* (11-20) ordered In0.5Al0.5As0.25Sb0.75 surface in P3m1, trigonal, 6.6 Å slab: r2SCAN ionization energy 5.24 eV
* (0 0 1) Ni3In4 surface in C2/m, monoclinic, 4.9 Å slab: r2SCAN mean distance to the nearest neighbour 2.542 Å, distance between the film's outermost nuclei 2.977 Å, shortest distance between two atoms 2.498 Å
* Mg5MnS6 in C2/m, monoclinic, neutral F at an interstitial site, 36 atoms per supercell: HSE06 calculated widest gap near the Fermi level 1.740 eV, calculated gap between filled and empty levels 1.168 eV, net spin moment of the cell 14 μB, largest spin moment on one atom 4.560 μB
* Zn3S2Se in P-4m2, tetragonal, P-for-S substitution (site 2 of 2), substituted fraction x = 1/16: HSE06 calculated widest gap near the Fermi level 2.709 eV, calculated gap between filled and empty levels 0.000 eV
* Zr5TaSb2 in C2/c, neutral Ta-on-Zr antisite (6-fold site), 32-atom cell: PBEsol density of states within about 0.4 eV of the Fermi level 0.820 states/eV per atom
* (1 0 0) WZnAl2 surface in I-4m2, tetragonal, 9.2 Å slab: PBEsol work function 4.49 eV
* RuIr3Co, (001)-cut slab, roughly 10 angstroms thick, using the ordered phase's crystallographic axes: PBEsol work function 5.29 eV
* Zr4AlN2 in Cmcm, orthorhombic: HSEsol density of states within about 0.4 eV of the Fermi level 0.325 states/eV per atom
* ordered MoReS2.5Se1.5 in Pm, monoclinic: r2SCAN+rVV10+SOC density of states within about 0.4 eV of the Fermi level 0.397 states/eV per atom
* Pb5HgTe6 in C2/m, (010) surface, 20.3 Å film: HSE06 calculated band gap 0.52 eV
* RbTlIn2ICl3 in Pm: HSE06 bulk modulus 9 GPa
* (0 1 0) CaH2PbO2Br2 surface in Cm, monoclinic, 7.8 Å slab: PBEsol ionization energy 5.83 eV
* BiSF, O substituting for S in a sheet, 14.3% O: PBEsol (remark: doubtful) electron affinity 5.06 eV
* (11-20) Co2Pt2Ni3 surface in R-3m, rhombohedral, 6.5 Å slab: PBEsol density of states within about 0.2 eV of the Fermi level 1.381 states/eV per atom, spin polarisation near the Fermi level -70.12 %, largest spin moment on one atom 1.983 μB
* cotunnite-type MnF2 in Pnma, (001) surface, 10.3 Å film: vdW-DF2 (remark: not the ground state) magnetic moment 1.67 μB per atom
* KPbP in P63mc: mBJ calculated widest gap near the Fermi level 1.038 eV, calculated gap between filled and empty levels 1.038 eV
* AlVO4 in F-43m, cubic, Ge-for-vanadium substitution, substituted fraction x = 1/4: HSE06 (remark: doubtful: the run may have ended in a false, metastable or unconverged electronic or spin state) calculated widest gap near the Fermi level 4.233 eV, calculated gap between filled and empty levels 0.354 eV
* δ-Al3Ni2, Sn-for-Al substitution (11-fold site), substituted fraction x = 1/18: LDA density of states within about 0.4 eV of the Fermi level 0.275 states/eV per atom
* (1 0 0) Ti4VBi2 surface in I4/mcm, tetragonal, 10.4 Å slab: HSE06 work function 4.03 eV
* (1 0 0) MoRh2 surface in Pnma, orthorhombic, 4.7 Å slab: BEEF-vdW density of states within about 0.2 eV of the Fermi level 1.148 states/eV per atom
* Ni2PtF8, (001) film, about 8 Å thick (on the ordered crystal's own axes), with Cl for the outermost F: HISS calculated band gap 4.00 eV
* Sc3Pt2Au in P4/mmm, tetragonal, neutral Au-on-Sc antisite (8-fold site), 24-site supercell, all Δμ = 0 relative to the elemental phases: OFR2 (remark: doubtful: it includes the strain energy of another functional's geometry) formation energy 1.34 eV
* Zr2Mo3Si4 in P21/c, neutral Si vacancy (next to 5 Mo, 1 Si and 3 Zr), 36-atom cell: PBEsol density of states within about 0.4 eV of the Fermi level 0.579 states/eV per atom
* (1 0 0) NaNpCO5 surface in Pmn21, orthorhombic, 4.9 Å slab: HSEsol electron affinity 2.00 eV
* Sn6SiO8 in I-4m2, tetragonal, Ti-for-Sn substitution, substituted fraction x = 1/12: r2SCAN+D3(BJ) substitution energy -0.89 eV
* BaPtAuBi2, (100)-cut slab, roughly 10 angstroms thick, using the ordered phase's crystallographic axes: r2SCAN density of states within about 0.2 eV of the Fermi level 0.449 states/eV per atom
* LaRu2SiAs in I4mm, tetragonal: HSE06 (remark: doubtful: it includes the strain energy of another functional's geometry) formation energy -1.06 eV per atom
* LaIrGe in P213, (001) surface, 12.9 Å film: vdW-DF2 work function 3.29 eV
* Ta2W2Mo3P7 in P3m1, trigonal, neutral Ta self-interstitial, 56-site supercell, all Δμ = 0 relative to the elemental phases: PBEsol formation energy 6.52 eV
* Hf2MoN3 in P-6m2, C substituting for N (site 3 of 3), 1 in 24: HSE06 density of states within about 0.4 eV of the Fermi level 0.392 states/eV per atom
* Ag5Se4 in I4/m, tetragonal: vdW-DF-C09 (remark: doubtful: it includes the strain energy of another functional's geometry) formation energy 0.15 eV per atom
* Ti6PdSn in Pm-3, cubic, neutral Ti monovacancy, 32 atoms per supercell: r2SCAN-L density of states within about 0.4 eV of the Fermi level 1.304 states/eV per atom